PW91 run on monoclinic IrPtRu2Si4 in Pm, #6 (remark: doubtful: it includes the strain energy of another functional's geometry) finished: formation energy = -0.6 eV atom⁻¹